DFT results

When Mn2GeSi (#4) is calculated with r2SCAN, the bulk modulus B_0 is 143 GPa.

We ran r2SCAN on V2RbF6 (#74) and found that its largest local moment is 1.94 μB, its J_s is 0.41 T, its Fermi-level spin polarization magnitude is 100 % and its energy gain of the FM state over the most stable alternative spin configuration is 12 meV per magnetic atom.